Simulation summary

[DFT (r2SCAN)] Co2TiIn (11-20) (P6_3/mmc): E_surf = 1.87 J/m²